1. Mg3Sn2S2Te3 [R3m]: HSE06 hybrid DFT computed bandgap energy 0.27 eV
2. PICl6 [P-421m, no. 113], at p = 2 GPa: TASK computed bandgap energy 3.25 eV